Rh(CO)4* → Rh(CO)3* + CO* on Rh(111) by RPBE//rev-vdW-DF2 (remark: a ligand is bound by another atom than usual; no saddle, as the path falls straight to the products; the top lies below the separated reactants or products) → proposed-path barrier height above the adsorbed initial state -0.05 eV
Al(CH3)3* dissociation into Al(CH3)2* and CH3* on F-precovered Mo(110) (7.1 F/nm²), surface cell area 1.12 nm² by RPBE//rev-vdW-DF2 (remark: the layer rearranges into a higher form than its reference, and a lower one may exist; no saddle, as the path falls straight to the products; the reactant is unbound in this method, so this means little) → proposed-path barrier height above the adsorbed initial state 0.07 eV
SiHCl* → SiCl* + H* on the Si-terminated (10-11) surface of hexagonal MoSi2 by r²SCAN+rVV10//rev-vdW-DF2 (remark: the same calculation in rev-vdW-DF2 missed its lab check; an earlier saddle may be higher; no saddle was found on the path) → proposed-path barrier height above the adsorbed initial state 0.05 eV
RuO2* dissociation to RuO* + O* on Si/Ru(0001) with 15.7 Si atoms/nm², surface cell area 1.02 nm² by RPBE//rev-vdW-DF2 (remark: the layer is metastable; no saddle was found on the path) → proposed-path barrier height above the adsorbed initial state 0.14 eV, maximum energy along the proposed path relative to the separately adsorbed products 0.49 eV, apparent activation energy along the proposed path, relative to the reactant in the gas phase -4.94 eV
elementary step *Al(N(CH3)2)F2 → *Al(N(CH3)2)F + *F on CoAl(110) (Al/Co-terminated) by optB88-vdW//rev-vdW-DF2 (remark: the same calculation in rev-vdW-DF2 missed its lab check; no saddle was found on the path) → proposed-path barrier height above the adsorbed initial state 0.74 eV, apparent activation energy along the proposed path, relative to the reactant in the gas phase -1.57 eV
the reaction CuCl* → Cu* + Cl* on Al-terminated θ-CuAl2(001) by r²SCAN+rVV10//rev-vdW-DF2 (remark: the same calculation in rev-vdW-DF2 missed its lab check; the surface itself rearranges; no saddle, as the path falls straight to the products) → proposed-path barrier height above the adsorbed initial state 0.01 eV, apparent activation energy along the proposed path, relative to the reactant in the gas phase -3.64 eV
Ta(HCl)(NH2)Cl3* → Ta(NH2)Cl3* + HCl* on the N-terminated ε-TaN(10-11) surface by RPBE//rev-vdW-DF2 (remark: freeing the products takes more than this barrier; no saddle, and the path may rise further; a reactant or product has no intact minimum; the top lies below the separated reactants or products) → proposed-path barrier height above the adsorbed initial state -0.02 eV
SiClF* → SiF* + Cl* on the Si/Ti-terminated C54-TiSi2(131) surface (lattice parameters a < b < c) by rev-vdW-DF2 (remark: this method missed its lab check; no saddle was found on the path) → proposed-path barrier height above the adsorbed initial state 0.02 eV
reaction (Cp)* → cyclo[CCHCHCHCH]* + H* on Si-terminated PtSi(011) (axes b < a < c) by optB88-vdW//rev-vdW-DF2 (remark: the same calculation in rev-vdW-DF2 missed its lab check; no saddle, as the path falls straight to the products) → proposed-path barrier height above the adsorbed initial state 1.36 eV
the reaction Al(CH3CH(CH2)CH3)(CH3)* → Al(CH3CH(CH2)CH3)* + CH3* on Al-terminated Al3Ti(110) by r²SCAN+rVV10//rev-vdW-DF2 (remark: the same calculation in rev-vdW-DF2 missed its lab check; no saddle, as the path falls straight to the products; the top lies below the separated reactants or products) → proposed-path barrier height above the adsorbed initial state 0.02 eV
*SiHI2 → *SiI2 + *H on t-WSi2(112) (tetragonal phase, Si-terminated) by RPBE//rev-vdW-DF2 (remark: no saddle, as the path falls straight to the products) → proposed-path barrier height above the adsorbed initial state 0.48 eV
reaction Al(C2H5)2(Cp)* → Al(C2H5)2* + (Cp)* on Al-terminated γ-TiAl(110) by optB88-vdW//rev-vdW-DF2 (remark: the same calculation in rev-vdW-DF2 missed its lab check; no saddle was found on the path; a reactant or product has no intact minimum; further bonds break past the saddle) → proposed-path barrier height above the adsorbed initial state 0.23 eV, apparent activation energy along the proposed path, relative to the reactant in the gas phase -0.96 eV
SiI2CH2CHCH2* -> SiICH2CHCH2* + I* on RhSi(011) with the MnP structure, Si-terminated, in the b < a < c setting by rev-vdW-DF2 (remark: this method missed its lab check; no saddle, as the path falls straight to the products) → proposed-path barrier height above the adsorbed initial state 0.14 eV
dissociation of adsorbed Al(C2H5)Cl into adsorbed Al(C2H5) and Cl on the Al/Ni-terminated NiAl(110) surface by RPBE//rev-vdW-DF2 (remark: no saddle was found on the path) → proposed-path barrier height above the adsorbed initial state 0.47 eV
reaction Al(C2H5)2(EtCp)* → Al(C2H5)2* + (EtCp)* on Al-terminated RuAl(100) by optB88-vdW//rev-vdW-DF2 (remark: the same calculation in rev-vdW-DF2 missed its lab check; no saddle, and the path may rise further; the top lies below the separated reactants or products) → proposed-path barrier height above the adsorbed initial state 0.07 eV, apparent activation energy along the proposed path, relative to the reactant in the gas phase -1.78 eV
Al–ligand bond cleavage on Al-terminated Al3Ta(110) (Al(CH3CH(CH2)CH3)Cl* → AlCl* + CH3CH(CH2)CH3*) by optB88-vdW//rev-vdW-DF2 (remark: the same calculation in rev-vdW-DF2 missed its lab check; no saddle, and the path may rise further; the top lies below the separated reactants or products) → proposed-path barrier height above the adsorbed initial state 0.62 eV